{"formula": "ZrSn2S3Se3", "sg": "#156", "xc": "r2SCAN+D3(BJ)-ATM", "hole mass (harmonic mean over directions) [m_e]": 0.570}
{"formula": "LiZnAsO4", "sg": "#82", "xc": "DFT-r2SCAN", "hole mass (harmonic mean over directions) [m_e]": 3.109}
{"formula": "ordered FrK3Te1.5Se0.5", "sg": "#42", "xc": "DFT-r2SCAN", "hole mass (harmonic mean over directions) [m_e]": 1.807}
{"formula": "Li3NbSeTe3", "sg": "#160", "xc": "r2SCAN+D3(BJ)", "hole mass (harmonic mean over directions) [m_e]": 0.399}
{"formula": "ordered Cs0.75K0.25Au", "sg": "#221", "xc": "DFT-r2SCAN", "hole mass (harmonic mean over directions) [m_e]": 0.533}
{"formula": "GaB2P3", "sg": "#156", "xc": "DFT-r2SCAN", "hole mass (harmonic mean over directions) [m_e]": 0.278}
{"formula": "Cs2PbCl5Br", "sg": "#107", "xc": "rMGGAC", "remark": "doubtful", "hole mass (harmonic mean over directions) [m_e]": 1.581}
{"formula": "SrCaIn4O8", "sg": "F-43m", "xc": "BLYP", "remark": "doubtful", "hole mass (harmonic mean over directions) [m_e]": 2.128}
{"formula": "ordered AgIn0.5Ga0.5O2", "sg": "#166", "case": "(1,1) superlattice", "xc": "DFT-r2SCAN", "hole mass (harmonic mean over directions) [m_e]": 0.866}
{"formula": "Ag2CdGeTe4", "sg": "I-4", "xc": "DFT-HSE06", "hole mass (harmonic mean over directions) [m_e]": 0.199}
{"formula": "Sr3La3P3Te2Se", "sg": "#8", "xc": "DFT-PBEsol", "hole mass (harmonic mean over directions) [m_e]": 0.463, "shear modulus (Hill average) [GPa]": 32.44, "Young's modulus (Hill average) [GPa]": 80.98, "highest zone-centre vibration of the computed cell [cm⁻¹]": 246.6, "energy of mixing from SrLaPSe and SrLaPTe in the R3m structure [meV/atom]": 8.368, "Poisson's ratio (Hill average)": 0.248}
{"formula": "AgCoSeS", "sg": "Cm", "xc": "DFT-r2SCAN", "hole mass (harmonic mean over directions) [m_e]": 0.966, "highest zone-centre vibration of the computed cell [cm⁻¹]": 389.0}
{"formula": "ordered Cs0.25Rb0.25K0.5CdAs", "sg": "#12", "xc": "DFT-HSE06", "hole mass (harmonic mean over directions) [m_e]": 0.082, "energy of mixing from RbKCd2As2 and CsKCd2As2 in the P-3m1 structure [meV/atom]": 2.418}
{"formula": "BaMgSF2", "sg": "#99", "xc": "DFT-r2SCAN", "remark": "doubtful", "hole mass (harmonic mean over directions) [m_e]": 0.810}
{"formula": "ordered Sr0.75Ca0.25S", "sg": "#221", "xc": "DFT-PBEsol", "hole mass (harmonic mean over directions) [m_e]": 0.490, "shear modulus (Hill average) [GPa]": 35.96, "Young's modulus (Hill average) [GPa]": 88.59, "elastic constant C11 [GPa]": 126.2, "elastic constant C12 [GPa]": 19.45, "elastic constant C44 [GPa]": 27.47}
{"formula": "ordered CsAgSe0.5Te0.5", "sg": "#99", "xc": "DFT-PBEsol", "hole mass (harmonic mean over directions) [m_e]": 0.523}
{"formula": "Mg2Hg4Se3S3", "sg": "#1", "xc": "DFT-r2SCAN", "hole mass (harmonic mean over directions) [m_e]": 0.301, "highest zone-centre vibration of the computed cell [cm⁻¹]": 351.3, "energy of mixing from MgHg2S3 and MgHg2Se3 in the Cmc21 structure [meV/atom]": -6.229}
{"formula": "SnSi5", "sg": "P3m1", "xc": "DFT-r2SCAN", "remark": "doubtful: the gap is so narrow that the bands may be inverted", "hole mass (harmonic mean over directions) [m_e]": 0.194}
{"formula": "Ba2SeH2", "sg": "#164", "xc": "DFT (LDA)", "hole mass (harmonic mean over directions) [m_e]": 0.554, "shear modulus (Hill average) [GPa]": 19.49, "Young's modulus (Hill average) [GPa]": 49.73, "elastic constant C11 [GPa]": 60.66, "elastic constant C12 [GPa]": 21.63}
{"formula": "Rb2ZrClI3Br2", "sg": "#8", "xc": "DFT-PBEsol", "remark": "doubtful", "hole mass (harmonic mean over directions) [m_e]": 0.933}
{"formula": "ordered Cd0.8Mg0.2Se0.4Te0.6", "sg": "#160", "xc": "EV93", "hole mass (harmonic mean over directions) [m_e]": 0.343}
{"formula": "LaAlTe2", "sg": "#6", "xc": "DFT (LDA)", "remark": "doubtful", "hole mass (harmonic mean over directions) [m_e]": 0.123}
{"formula": "Cs2Ca2AsBi", "sg": "P4mm", "xc": "DFT-r2SCAN", "remark": "doubtful: two programs disagree under PBEsol", "hole mass (harmonic mean over directions) [m_e]": 1.365}
{"formula": "Ca3In2As4", "sg": "#12", "xc": "DFT-r2SCAN", "remark": "doubtful", "hole mass (harmonic mean over directions) [m_e]": 0.291}
{"formula": "Cd2MnI6", "sg": "#162", "xc": "r2SCAN+rVV10", "remark": "doubtful", "hole mass (harmonic mean over directions) [m_e]": 0.786}
{"formula": "CaMg3Bi2N6", "sg": "#1", "xc": "DFT-PBEsol", "remark": "doubtful", "hole mass (harmonic mean over directions) [m_e]": 2.764}
{"formula": "ordered PbTi0.5Hf0.5O3", "sg": "#99", "xc": "DFT-PBEsol", "hole mass (harmonic mean over directions) [m_e]": 0.512}
{"formula": "CaCdZnO3", "sg": "#11", "xc": "DFT-r2SCAN", "remark": "doubtful", "hole mass (harmonic mean over directions) [m_e]": 1.364}
{"formula": "ZnZrO3", "sg": "#148", "xc": "TASK", "remark": "doubtful", "hole mass (harmonic mean over directions) [m_e]": 1.708}
{"formula": "ordered Rb0.75K0.25CuO", "sg": "#44", "xc": "DFT-PBEsol", "remark": "doubtful", "hole mass (harmonic mean over directions) [m_e]": 0.740}
{"formula": "SrCaNCl", "sg": "#187", "xc": "MGGAC", "remark": "doubtful", "hole mass (harmonic mean over directions) [m_e]": 4.148}
{"formula": "Ba2HfPdO6", "sg": "Fm-3m", "xc": "optB88-vdW", "remark": "doubtful", "hole mass (harmonic mean over directions) [m_e]": 2.701}